| crystal | symmetry | case | functional | remark | result |
|---|---|---|---|---|---|
| Cu2CdGeTe4 | I-42m | - | DFT (PBEsol) | - | average volume per atom 28.0 Å³ per atom |
| Pt$_{5}$Li | #12 | - | BEEF-vdW | - | electronic DOS in a window of about ±0.2 eV centered on the Fermi energy 0.927 states/eV per atom |
| Cu$_{4}$Si | #87 | - | optB86b-vdW | - | electronic DOS in a window of about ±0.4 eV centered on the Fermi energy 0.261 states/eV per atom |
| Sc$_{2}$InN$_{3}$ | #164 | - | PET-OMat-S (machine-learned potential) | - | average volume per atom 12.0 Å³ per atom |
| CaMg$_{2}$N$_{2}$O$_{8}$ | #147 | - | DFT (r2SCAN) | - | calculated lowest direct bandgap 5.561 eV |
| Ge$_{4}$SSe$_{2}$Te | #123 | - | DFT (PBEsol) | without LO-TO splitting | ω$_{max}$(Γ) 187 cm-1 |
| Ta$_{2}$NbWGe$_{2}$Si$_{6}$ | #107 | - | PBEsol+DMFT | - | calculated E$_{gap}$ 0.00 eV |
| RhAlCu$_{6}$ | #123 | - | MS2 | doubtful | electronic DOS in a window of about ±0.2 eV centered on the Fermi energy 0.275 states/eV per atom |
| monoclinic ordered WReTe$_{0.5}$S$_{0.5}$Se$_{3}$ | #6 | - | rev-vdW-DF2 | - | electronic DOS in a window of about ±0.4 eV centered on the Fermi energy 0.384 states/eV per atom |
| Ca$_{2}$CuSi | #38 | using the Ca$_{2}$IrSi cell parameters | hybrid DFT (HSE06) | - | electronic DOS in a window of about ±0.2 eV centered on the Fermi energy 0.487 states/eV per atom; average band velocity magnitude at E$_{F}$ 4.437 10⁵ m/s |
| Au$_{3}$NbTe$_{4}$ | #215 | -2% isotropic strain within the (110) plane | DFT (PBEsol) | doubtful | ε$_{s}$ 12.9 |
| KLaCs$_{2}$I$_{6}$ | #146 | using the KLaTl$_{2}$I$_{6}$ cell parameters | r2SCAN+D3(BJ) | - | calculated E$_{gap}$ 3.94 eV |
| SnGeSi4 | I-4m2 | -2.25% biaxial strain in the (001) plane, other dimensions held | DFT (r2SCAN) | - | calculated lowest direct bandgap 0.444 eV |
| TaMo$_{5}$ | #65 | pressure: 15 GPa | hybrid DFT (HSE06) | - | electronic DOS in a window of about ±0.2 eV centered on the Fermi energy 0.411 states/eV per atom |
| NaLiH$_{2}$ | #123 | - | DFT (PBEsol) | - | G$_{Hill}$ 27.15 GPa; polycrystalline Young's modulus (Hill) 62.06 GPa; highest zone-center phonon frequency of the computed cell 1009 cm-1; ΔE$_{mix}$ vs. Fm$\bar{3}$m LiH and Fm$\bar{3}$m NaH 66.07 meV/atom; Poisson's ratio from the Hill-averaged bulk and shear moduli 0.143; longitudinal sound speed in the polycrystalline material 7.395 km/s |
| Mg2Cd4SeS3Te2 | P1 | - | hybrid DFT (HSE06) | - | calculated E$_{gap}$ 2.02 eV |
| VFeF$_{6}$ | #148 | - | r2SCAN+rVV10 | - | net magnetization 0.38 μB per atom |
| HfGe$_{2}$ (hafnium digermanide) | #70 | - | hybrid DFT (HSE06) | - | electronic DOS in a window of about ±0.2 eV centered on the Fermi energy 0.304 states/eV per atom |
| TaNbCrRu | #99 | - | DFT (PBEsol) | - | ΔE$_{f}$ -0.22 eV atom⁻¹ |
| BaLa$_{2}$ZnS$_{5}$ | #140 | - | DFT (r2SCAN) | - | lowest ω$_{opt}$(Γ) (< 0 if imaginary) 62.66 cm-1; mean high-frequency relative permittivity 6.255; mean long-wavelength refractive index 2.501 |
| Cs$_{2}$SeI$_{4}$ | #139 | - | HISS | - | second-order elastic constant C$_{33}$ 12.49 GPa; second-order elastic constant C$_{44}$ 4.61 GPa; Poisson's ratio from the Hill-averaged bulk and shear moduli 0.255; longitudinal sound speed in the polycrystalline material 1.781 km/s; transverse acoustic velocity v$_{T}$ in polycrystalline form 1.022 km/s; Debye temperature from elastic wave velocities 90.13 K |
| D03 trimanganese silicide | - | -3.6% strain along the [001] axis, no transverse cell relaxation | DFT (r2SCAN) | doubtful | elastic strain energy 18.56 meV/atom; applied uniaxial stress (σ > 0 for tension) -15.95 GPa |
| ScHfGe4 | Pm | - | hybrid DFT (HSE06) | - | electronic DOS in a window of about ±0.4 eV centered on the Fermi energy 0.246 states/eV per atom |
| ScZn$_{3}$AlO$_{6}$ | #160 | - | MACE-MPA-0 (machine-learned potential) | without LO-TO splitting | ω$_{max}$(Γ) 636 cm-1 |